First-principles data

[PBE] SnSi2Ge3 [Imm2, No. 44], -2.4% biaxial strain in the (001) plane: longest Sn–neighbour distance in the first coordination sphere = 2.649 Å, strain perpendicular to the (001) plane = 1.788 %